PBEsol run on SrAg2Ge2 (I4/mmm) (remark: not checked against measurements) finished: squared Drude plasma energy (along a) = 24.0 eV², squared Drude plasma energy (along c) = 41.6 eV²
RPBE run on L12 Ni3Si (remark: not checked against measurements) finished: squared Drude plasma energy = 3.05 eV²
RPBE run on B1 NbC (remark: not checked against measurements) finished: squared Drude plasma energy = 54.2 eV²
r2SCAN with spin–orbit coupling run on LaNi2Si (R-3m) (remark: not checked against measurements) finished: squared Drude plasma energy (along a) = 31.6 eV², squared Drude plasma energy (along c) = 10.1 eV²
r2SCAN run on hcp Zn (P63/mmc) (remark: not checked against measurements) finished: squared Drude plasma energy (along a) = 73.5 eV², squared Drude plasma energy (along c) = 108 eV²
r2SCAN with spin–orbit coupling run on RhZn (Pm-3m) (remark: not checked against measurements) finished: squared Drude plasma energy = 52.0 eV²
PBEsol run on Cu3Ti-type Cu3Sn, cell chosen so that a < b (remark: not checked against measurements) finished: squared Drude plasma energy (along a) = 58.1 eV², squared Drude plasma energy (along b) = 55.1 eV², squared Drude plasma energy (along c) = 52.0 eV²
r2SCAN run on LuNi4B (P6/mmm) (remark: not checked against measurements) finished: squared Drude plasma energy (along a) = 9.16 eV², squared Drude plasma energy (along c) = 25.4 eV²